Within MACE-MPA-0 (machine-learned potential), orthorhombic ordered Sn<sub>0.3125</sub>Ge<sub>0.6875</sub> (Pmm2, No. 25) (+1.5% (010) biaxial strain) is found to have a strain energy E<sub>s</sub> of 3.423 meV atom⁻¹ and a mean biaxial stress (tension positive) of 1.346 GPa. Within rigid-ion Morse (force field), orthorhombic SnGeSi<sub>2</sub>O<sub>8</sub> (Immm, No. 71) (+2% [100] uniaxial strain, lateral dimensions fixed) is found to have a strain energy E<sub>s</sub> of 5.542 meV atom⁻¹ and a uniaxial stress σ (positive in tension) of 9.061 GPa. Within PET-MAD-S 1.6+D3(BJ) (machine-learned potential), W2Mo2S5Se3 (P3m1) (+3.6% biaxial strain in the (0001) plane) is found to have a strain energy E<sub>s</sub> of 38.13 meV atom⁻¹ and a mean biaxial stress (tension positive) of 8.365 GPa. monoclinic CoCuLi<sub>4</sub>O<sub>4</sub> (P2/m, No. 10) (-0.5% (001) biaxial strain) was studied in MACE-MPA-0 (machine-learned potential), where its strain energy E<sub>s</sub> equals 0.345 meV atom⁻¹ and its mean biaxial stress (tension positive) equals -1.103 GPa. Within DFT-PBEsol, KLiTe (P4/nmm) (-1% biaxial strain in the (001) plane) is found to have a strain energy E<sub>s</sub> of 0.668 meV atom⁻¹ and a mean biaxial stress (tension positive) of -0.383 GPa. A 2D form of AlN (+0.8% uniaxial strain along the shortest lattice vector) was studied in DFT-PBE, where its strain energy E<sub>s</sub> equals 0.946 meV atom⁻¹ and its uniaxial stress as force per unit width (positive for tension) equals 0.894 N/m. Within GFN1-xTB (tight binding), trigonal ordered GaP<sub>0.5</sub>As<sub>0.5</sub> (P3m1, No. 156) ([11-20]–[1-100] shear strain: +4.5%) is found to have a strain energy E<sub>s</sub> of 5.120 meV atom⁻¹ and a shear component of the stress tensor of 1.584 GPa. Within PET-MAD-S 1.6 (machine-learned potential), tetragonal SnCs<sub>2</sub>BrI<sub>5</sub> (I4mm, No. 107) (-1.2% (001) biaxial strain) is found to have a strain energy E<sub>s</sub> of 0.475 meV atom⁻¹ and a mean biaxial stress (tension positive) of -0.166 GPa. orthorhombic Co<sub>2</sub>Fe<sub>3</sub> (Fmmm, No. 69) (+2% (100) biaxial strain) was studied in MEAM (force field), where its strain energy E<sub>s</sub> equals 5.376 meV atom⁻¹ and its mean biaxial stress (tension positive) equals 3.778 GPa. monoclinic ZnMgSi<sub>2</sub>N<sub>4</sub> (P2<sub>1</sub>, No. 4) (-4.5% [001] uniaxial strain, lateral dimensions fixed) was studied in DFT-PBE, where its strain energy E<sub>s</sub> equals 23.26 meV atom⁻¹ and its uniaxial stress σ (positive in tension) equals -15.79 GPa. hexagonal Ba<sub>6</sub>GeN<sub>2</sub>Te (P-6m2, No. 187) (-0.5% (0001) biaxial strain) was studied in DFT-PBE, where its strain energy E<sub>s</sub> equals 0.372 meV atom⁻¹ and its mean biaxial stress (tension positive) equals -0.321 GPa. Within PET-OMat-S (machine-learned potential), hexagonal Al<sub>2</sub>CoZr<sub>6</sub> (P-62m, No. 189) (+3% [11-20] uniaxial strain) is found to have a strain energy E<sub>s</sub> of 6.127 meV atom⁻¹ and a uniaxial stress σ (positive in tension) of 3.251 GPa.